{"formula": "La2Y2ScAl3O12", "sg": "P-4", "xc": "PBE+rVV10L", "remark": "doubtful: it includes the strain energy of another functional's geometry", "E_mix (ref. LaYAl2O6 and LaYSc2O6, both I-42m) [meV/atom]": 7.446}
{"formula": "La2Y2Sc3AlO12", "sg": "P-4", "xc": "PBE", "remark": "doubtful: it includes the strain energy of another functional's geometry", "E_mix (ref. LaYAl2O6 and LaYSc2O6, both I-42m) [meV/atom]": 9.127}